Calculated properties

## Al$_{3}$Nb (Pm-3m)
r²SCAN results
compression modulus: 134 GPa

## SnZrSe$_{4}$ (C2/m)
rVV10 results
remark: without LO-TO splitting
highest Γ-point phonon frequency: 228 cm⁻¹